Computed values

substitutional N at the O site in low-density amorphous InGaZnO4 (ρ = 4.75 g/cm³) (O site, d(Ga–O) = 1.83, 1.85 Å and d(Zn–O) = 1.90 Å in the defect-free cell) was studied in DD-PBE0 (remark: a learned potential made the glass; not checked against measurements, and a related check on crystals missed; a single hole may be bound too weakly; one site in one model; includes a lasting rearrangement of the glass), where its (+/0) level's depth below the conduction band minimum equals 2.16 eV and its (+/0) level relative to the valence band maximum equals 1.98 eV.